DFT results

At the ωB97M-V//r2SCAN+rVV10 level, the reaction [C6H6N]* + GaMe3 → Me* + [C6H6N]GaMe2 (GaMe3 = trimethylgallium) at a full inhibitor layer of aniline (bound by aniline + OH* → C6H6N* + H2O; 4.2 per nm²), less one molecule per cell, on a-HfO2 (6.7 OH/nm²) (supercell area of 1.19 nm²) (remark: not checked against measurements; one patch of a glass that a learned potential made) shows an overall reaction energy, separated reactants to separated products of 0.96 eV. According to ωB97M-V//r2SCAN+rVV10, the reaction [C2H3O2]* + CoCp(CO)2 → [C2H3O2]Co(C5H5)(CO)* + CO (CoCp(CO)2 = dicarbonyl(cyclopentadienyl)cobalt) at a full inhibitor layer of acetic acid (bound by AcOH + OH* → C2H3O2* + H2O; 3.4 per nm²) on a-SiO2 (4.1 OH/nm²) (supercell area of 1.45 nm²) (remark: not checked against measurements; one patch of a glass that a learned potential made; the slab has a lower form) has a ΔE_rxn (separated reactants → adsorbed products) of 0.84 eV and an overall reaction energy, separated reactants to separated products of 1.04 eV. At the optB88-vdW//r2SCAN+rVV10 level, the reaction C5H7N2* + H2 → IMe + H* at a full inhibitor layer of 1,3-dimethylimidazol-2-ylidene (bound by IMe → C5H7N2* + ½ H2; 3.4 per nm²) on clean TiN(100) (supercell area of 1.78 nm²) (remark: r2SCAN+rVV10 missed its lab check on layers' densities and losses) shows a ΔE_rxn (separated reactants → adsorbed products) of 0.18 eV, an overall reaction energy, separated reactants to separated products of 1.98 eV and a reaction energy for desorption of the gaseous product of 1.80 eV. At the optB88-vdW//r2SCAN+rVV10 level, the reaction C6H13F3NSi* → C3H4F3* + C3H9NSi* at a full inhibitor layer of (dimethylamino)dimethyl(3,3,3-trifluoropropyl)silane (bound by SiMe2(C2H4CF3)(NMe2) → SiC6H13NF3* + CH3*; 1.3 per nm²) on W(110) (clean surface) (supercell area of 1.48 nm²) (remark: r2SCAN+rVV10 missed its lab check on layers' densities and losses; the products may lie far above their lowest places) shows a reaction energy excluding product desorption of 0.14 eV.